{"compound": "C", "space_group": "No. 227", "system": "Ge dopant on the C lattice site at the Shockley partial with 90° between its line and Burgers vector, Burgers vector 1/6⟨112⟩, line along ⟨110⟩, glide plane (111), core structure: glide set, with the double-period reconstruction, one defect per 10.1 Å of line", "method": "r2SCAN", "distance from Ge to its nearest atom (at the core, charge 0) [Å]": 1.80, "Löwdin charge of Ge (at the core, charge 0) [e]": 0.99, "distance of its best site from the core's centre (charge 0) [Å]": 2.4, "excess Voronoi volume of its best site in the clean core (charge 0) [%]": 11.8}
{"compound": "GaAs", "space_group": "No. 216", "system": "Ge substituting for As at the As-core 60° perfect dislocation, Burgers vector 1/2⟨110⟩, line along ⟨110⟩, glide plane (111), core structure: glide set, with a 5/7 ring and a single period, one defect per 16.0 Å of line", "method": "r2SCAN", "distance from Ge to its nearest atom (in the bulk, charge -1) [Å]": 2.40, "Löwdin charge of Ge (in the bulk, charge -1) [e]": -0.16}
{"compound": "an extra Ge atom in amorphous Ta3N5", "system": "charge +2, mean over cells' lowest sites", "method": "r2SCAN", "remark": "this method missed its lab check; a learned potential made the glass; charge or spin leaves the guest in some cells", "distance from Ge to its nearest atom [Å]": 1.90}